- SnYb2 (P63/mmc), neutral Sn on the Yb site (11-fold site), cell size N_atoms = 36: DFT (r2SCAN) mean outward NN displacement Δr around the defect -0.075 angstrom, maximum change in position of a host atom 0.148 angstrom
- SnZrCa2S6 (P21/c), (010) surface plane, film 7.0 angstroms in thickness: DFT (r2SCAN) ionisation energy 6.11 eV
- Ca2Mn2VO8 (C2): PET-OMat-S (machine-learned potential) K0 125 GPa
- MnSnSb2O8 (Cmmm), (010) surface, 10.2 Å film: DFT (PBEsol) (remark: not the ground state) N(E) within ~0.2 eV of EF 0.193 states/eV per atom, spin polarization ratio near the Fermi energy 65.17 %, highest spin moment of any atom 3.907 μ_B
- Al2GaInO6 (R3m), Mg substituting for Ga, sublattice concentration 1/4: DFT (r2SCAN) (remark: doubtful) substitutional energy 0.42 eV
- Cu2GeS3 (copper germanium sulfide) (Imm2), (100) surface plane, film 9.4 angstroms in thickness: r2SCAN+SOC (remark: doubtful: it includes the strain energy of another functional's geometry) E_surf 0.40 J m-2
- AlScY2N4 (C2/m): r2SCAN+rVV10+SOC theoretical widest gap in the density of states around EF 0.677 eV, theoretical electronic gap between occupied and empty levels 0.677 eV
- Co6HfSi6 (P6/mmm), (10-11) surface plane, film 11.0 angstroms in thickness: r2SCAN+rVV10 E_surf 2.48 J m-2
- Hf2PbSrO6 (Amm2), Se substituting for O (site 4 of 4), sublattice concentration 1/18: hybrid DFT (HSE06) cell length a 4.098 angstrom, cell length b 8.763 angstrom, lattice parameter c 8.221 angstrom, ⟨d⟩ from the doped site to its 2 NNs 2.569 angstrom, volume change per atom 5.348 %
- Cs3Cl2Br (P-3m1), O substituting for Cl, 1 in 8: r2SCAN+D3(BJ) theoretical widest gap in the density of states around EF 2.097 eV, theoretical electronic gap between occupied and empty levels 1.915 eV
- Ti4SnBiN2 (P-6m2): HSE12 N(E) within ~0.2 eV of EF 0.404 states/eV per atom
- Co4MnY (F-43m), Fe substituting for Mn, sublattice concentration 1/4: hybrid DFT (HSE06) N(E) within ~0.4 eV of EF 0.345 states/eV per atom, spin polarization ratio near the Fermi energy 7.19 %, total spin moment per cell 42.52 μ_B, highest spin moment of any atom 4.278 μ_B